GGA-PBE run on Hf3NbO8 (I-42m), -0.5% uniaxial strain along [001] (remark: doubtful: the average over energy may be far from the value at the Fermi level itself, and can even change the other way) finished: mean density of states in a window of roughly ±0.4 eV centred on E_F = 0.340 states/eV per atom
GGA-PBEsol run on Ni4Si3Ge (Pm), -2.4% biaxial strain in the (010) plane finished: mean density of states in a window of roughly ±0.2 eV centred on E_F = 0.245 states/eV per atom, ⟨σ_∥⟩ (tension positive) = -3.843 GPa
PET-OMAD-S (machine-learned potential) run on Zn6SnGe (Pmm2) finished: lowest zone-center optical phonon frequency (negative if imaginary) = -55.83 1/cm
MACE-MPA-0 (machine-learned potential) run on GaTi6BSb (P-6) finished: volume = 16 A^3/atom
GGA-PBEsol run on FeSi-type chromium monosilicide, +2% biaxial strain in the (001) plane finished: mean density of states in a window of roughly ±0.2 eV centred on E_F = 1.107 states/eV per atom, E_strained − E_unstrained = 12.62 meV per atom, ⟨σ_∥⟩ (tension positive) = 8.351 GPa
GGA-PBEsol run on RhCuAl2 (P4/mmm), +2% biaxial strain in the (001) plane finished: out-of-plane strain normal to (001) = -2.558 %
GGA-PBEsol run on ZrHfSe4, two-dimensional crystal finished: orientationally averaged effective hole mass (harmonic average) = 0.161 m₀
GGA-PBEsol run on Ga2Rh5As (Pbam), +0.5% biaxial strain in the (100) plane finished: volume = 14 A^3/atom
GGA-PBE run on RuCo (R-3m) (remark: not the ground state; doubtful) finished: net spin moment = 0.5 μB/atom
GGA-PBE run on MoVN2 (R-3m) (remark: doubtful) finished: mean density of states in a window of roughly ±0.2 eV centred on E_F = 0.831 states/eV per atom, ⟨v_F⟩ = 3.929 10⁵ m/s
GFN1-xTB (tight binding) run on Ge3C (R3m) finished: θ_D from elastic constants = 297.3 K
GGA-PBEsol run on NbTiMo2 (Fm-3m) finished: compression modulus = 210 GPa